Computed values

| compound | space group | functional | mean atomic volume [Å3/atom] |
|---|---|---|---|
| tetragonal Nb<sub>5</sub>Ge<sub>3</sub> | - | revPBE | 17.1 |
| rhombohedral TlBiTe<sub>2</sub> (thallium bismuth telluride) | R-3m | r2SCAN meta-GGA | 35.7 |
| hexagonal Mo<sub>5</sub>Ge<sub>3</sub> (molybdenum germanide) | P6<sub>3</sub>/mcm | revTPSS | 15.0 |
| scheelite-type BaWO<sub>4</sub> | - | revPBE | 18.1 |